With PBEsol on HSE06 geometries, we obtain for Sc on Ga's site next to interstitial N in wurtzite GaN in P63mc (charge 0, spin 1/2, about C1 symmetry, nucleus: Ga with 4 N at 1.91 to 1.95 Å, 2.54 Å from the atom with the most spin) a quadrupole coupling eQVzz/h of ⁶⁹Ga of 31.5 MHz and a net spin on the atom (in its Voronoi cell) of 0.034 electrons.